DFT results

* rhombohedral Al2HgPd4Li (space group R-3m, rhombohedral): PET-OMat-S (machine-learned potential) wavenumber of the lowest-lying optical phonon at the Brillouin zone centre (negative if imaginary) 82.40 1/cm